Computed values

HSE06+rVV10 on r2SCAN+rVV10 geometries run on one In atom on free-standing monolayer 1H-MoTe2 with O in place of one Te of the upper face (remark: the same calculation in r2SCAN+rVV10 missed its lab check) finished: adsorption energy at the most stable site, relative to the isolated atom (positive = bound) = 2.37 eV, energy at the penetration transition state, referenced to the free atom = 0.98 eV, most favourable site energy, adatom on the perfect sheet taken as zero = -0.92 eV, saddle-point energy for permeation through the sheet, relative to an adatom on the pristine sheet = 2.43 eV